DFT results

- TiCl$_{4}$ on unpassivated, bare Re(0001), coverage 0.95 per nm², intact: r²SCAN+rVV10 closest bonding distance of adsorbate Ti to surface Re 2.56 Å, closest bonding distance of adsorbate Cl to surface Re 2.54 Å, largest Ti-Cl bond length change, adsorbed minus free molecule 0.282 Å